Simulation summary

Q: What does r2SCAN+SOC give for chlorine incorporated on the selenium sublattice in Ag3 As1 Se4 (space group P-43m, No. 215) (1 in 16)?
A: The DOS within ~0.4 eV of EF is 0.347 states/eV per atom.

Q: What does rVV10 give for a neutral H interstitial in AuSb2F12 (space group P-1) (30-atom cell) (remark: doubtful: the average over energy may be far from the value at the Fermi level itself, and can even change the other way)?
A: The DOS within ~0.4 eV of EF is 0.220 states/eV per atom.

Task: estimate the WC result for gold incorporated on the cobalt sublattice in calcium cobalt silicide CaCoSi (space group P4/nmm, No. 129) (1 in 8).
Answer: DOS within ~0.4 eV of EF 0.645 states/eV per atom

Task: estimate the HSE12s result for gallium incorporated on the germanium sublattice (next to 4 Co, 1 Pd and 4 Pt) in palladium platinum cobalt germanide PdPtCo2Ge2 (space group P4mm, No. 99) (1 in 8).
Answer: DOS within ~0.4 eV of EF 0.230 states/eV per atom, spin polarization ratio near the Fermi energy 10.58 %, cell spin magnetic moment 12.16 Bohr magnetons and maximum spin magnetic moment on a single atom 1.758 Bohr magnetons

Q: What does r²SCAN give for barium incorporated on the strontium sublattice in strontium rhodium boride SrRh2B2 (space group Fddd, No. 70) (1 in 8)?
A: The DOS within ~0.4 eV of EF is 0.228 states/eV per atom.

Task: estimate the r²SCAN result for cadmium incorporated on the zinc sublattice in niobium zinc tin carbide Nb4ZnSnC2 (space group P-6m2, No. 187) (1 in 4).
Answer: DOS within ~0.4 eV of EF 0.472 states/eV per atom

Task: estimate the MS-B86bl result for Mg substituting for Bi in HfZrBi (space group Pnma) (1 in 8).
Answer: DOS within ~0.4 eV of EF 0.881 states/eV per atom

Task: estimate the MVS result for Zr2VCoCu2 intermetallic (space group C2/m, No. 12).
Answer: DOS within ~0.4 eV of EF 1.025 states/eV per atom

Task: estimate the AM05 result for La substituting for Ca in CaC6 (space group P63/mmc) (1 in 8).
Answer: DOS within ~0.4 eV of EF 0.206 states/eV per atom

Q: What does r²SCAN give for CaIrGa3 intermetallic (space group I4mm, No. 107)?
A: The DOS within ~0.4 eV of EF is 0.434 states/eV per atom.

Q: What does r²SCAN give for the neutral indium vacancy in Y3Cu2In3 intermetallic (space group P31m, No. 157) (24-atom cell)?
A: The DOS within ~0.4 eV of EF is 0.626 states/eV per atom.

Q: What does GGA-PBEsol give for Sc2GaSn3 (space group I41/amd)?
A: The DOS within ~0.4 eV of EF is 0.484 states/eV per atom.

Q: What does r²SCAN give for tantalum incorporated on the titanium sublattice in Co2 Hf1 Ir2 Ti1 Zn2 (space group P-4m2, No. 115) (1 in 4)?
A: The DOS within ~0.4 eV of EF is 0.455 states/eV per atom.

Q: What does HISS give for the neutral strontium vacancy (3-fold site) in Sr5Pd2Sn intermetallic (space group Fmmm, No. 69) (32-atom cell)?
A: The DOS within ~0.4 eV of EF is 0.437 states/eV per atom.

Q: What does r2SCAN+SOC give for cadmium incorporated on the indium sublattice (site 3 of 5) in Ga1 In5 P2 Sb4 (space group P1, No. 1) (1 in 10)?
A: The DOS within ~0.4 eV of EF is 0.165 states/eV per atom.

Q: What does GGA-PBEsol give for Ca3Ni2Zn2Sb4 (space group P-3m1)?
A: The DOS within ~0.4 eV of EF is 0.539 states/eV per atom.